First-principles data

r2SCAN predicts that an O atom (bonded to 2 In and 2 Zn; 2.83 Å from the defect) at an O vacancy holding one H (charge +1; as H on metal; the missing O was bonded to 1 In and 3 Zn; nearest metals Zn at 1.9 Å, Zn at 1.9 Å, Zn at 1.9 Å, In at 2.4 Å and Zn at 3.4 Å) in amorphous In-Ga-Zn-O (In:Ga:Zn = 1:1:4) (remark: not checked against measurements; a learned potential made the glass; without the cell's charged background, about 0.2 eV higher per unit of positive charge; with the core hole its sign may differ) has an O 1s binding energy shift in the initial-state approximation, relative to the O mean in the pristine film of -0.03 eV and an initial-state contribution to the O 1s binding energy shift, referenced to the same atom with no defect present of 0.19 eV.